amorphous InGaZnO4 of low density (5.24 g/cm³), Ga atom (bonded to 4 O; 3.56 Å from the defect) at interstitial H (charge -1; as H on metal; nearest metals Zn at 1.6 Å, Zn at 1.7 Å, Ga at 2.7 Å, Zn at 3.1 Å and In at 3.1 Å); DFT (r2SCAN) (remark: not checked against measurements; a learned potential made the glass; usually not the lowest form at this charge; without the cell's charged background, about 0.2 eV higher per unit of positive charge; with the core hole its sign may differ); Ga 1s binding energy shift in the initial-state approximation, relative to the Ga mean in the pristine film -0.12 eV; defect-induced initial-state shift in the Ga 1s binding energy of the same atom -0.12 eV